Computed values

At the r²SCAN level, amorphous Hf67Sc33 oxynitride with 34% N (remark: a learned potential made the glass) shows a total dielectric constant (electronic + ionic) of 21.8.

At the r²SCAN+rVV10 level, melt-quenched amorphous As-Te-Sb-Sn (32 at.% Te, 9 at.% Sb and 9 at.% Sn, balance As) (remark: a learned potential made the glass) shows a density of 5.586 g/cc, a Young's modulus of elasticity of 26.6 GPa, a mean coordination number of 2.84, a bond length (mean) of 2.696 Å and a formation energy per atom (E_form) of 0.0624 eV per atom.

At the r²SCAN level, amorphous Si65Y27Al8 oxide (remark: a learned potential made the glass) shows a total dielectric constant (electronic + ionic) of 7.43.

At the r²SCAN with HSE06's shift level, melt-quenched amorphous S-Ge-Ag (19 at.% Ge and 15 at.% Ag, balance S) (remark: a learned potential made the glass; this method failed a lab check: Tauc gap, between like materials) shows a calculated Tauc gap of 1.93 eV.

According to r²SCAN, melt-quenched amorphous SiB₁.₅₂₆N₂.₇₃₇ (density 3.108 g/cm³) (remark: a learned potential made the glass) has a total dielectric constant (electronic + ionic) of 9.56.

According to r²SCAN with HSE06's shift, melt-quenched amorphous Si-Zr-O (cation ratio Si:Zr = 78:22) (remark: a learned potential made the glass) has a calculated Tauc gap of 5.81 eV and a refractive index at 633 nm of 1.600.

According to r²SCAN with HSE06's shift, melt-quenched amorphous HfLuON (32.1 at.% Hf, 7.5 at.% Lu, 30.2 at.% O and 30.2 at.% N) (remark: a learned potential made the glass) has a calculated Tauc gap of 3.25 eV and a refractive index at 633 nm of 2.416.

According to r²SCAN+rVV10, melt-quenched amorphous SiBON (19.4 at.% Si, 18.6 at.% B, 52.7 at.% O and 9.3 at.% N) (remark: a learned potential made the glass) has a density of 2.135 g/cc, a Young's modulus of elasticity of 58.2 GPa, an average cation coordination of 3.46, a bond length (mean) of 1.535 Å and a formation energy per atom (E_form) of -2.43 eV per atom.

According to HSE06, amorphous Si79Mg21 oxide (remark: a learned potential made the glass) has a calculated electronic band gap taking tail states into account of 5.55 eV.

At the r²SCAN+rVV10 level, melt-quenched amorphous Se-Ge (35 at.% Ge, balance Se) (remark: a learned potential made the glass) shows a density of 4.230 g/cc, a Young's modulus of elasticity of 16.1 GPa, a mean coordination number of 2.69, a bond length (mean) of 2.385 Å and a formation energy per atom (E_form) of -0.199 eV per atom.

According to r²SCAN, amorphous Zn65In25Ga10 oxide (remark: a learned potential made the glass) has a total dielectric constant (electronic + ionic) of 13.2.

According to r²SCAN+rVV10, melt-quenched amorphous Si₀.₃₈C₀.₆₂:H (8 at.% H, density 2.580 g/cm³) (remark: a learned potential made the glass) has a Young's modulus of elasticity of 241 GPa, a bond length (mean) of 1.839 Å, a formation energy per atom (E_form) of 0.327 eV per atom and a pressure (−Tr(σ)/3) of -4.9 GPa.

At the HSE06 level, melt-quenched amorphous S-As-Ge (24 at.% As and 11.5 at.% Ge, balance S) (remark: a learned potential made the glass) shows a calculated band gap E_g excluding band-tail states of 2.92 eV.

At the r²SCAN with HSE06's shift level, amorphous Sb26Ge18Se47Te9 (remark: a learned potential made the glass) shows a refractive index at 1550 nm of 3.496.

At the r²SCAN with HSE06's shift level, amorphous Ge20Ga15Se35Te30 (remark: a learned potential made the glass) shows a refractive index at 1550 nm of 3.310.

According to r²SCAN with HSE06's shift, melt-quenched amorphous titanium niobium oxide (Ti₀.₉₁Nb₀.₀₉O₂.₀₄₅) (remark: a learned potential made the glass) has a calculated Tauc gap of 3.99 eV and a refractive index at 633 nm of 2.420.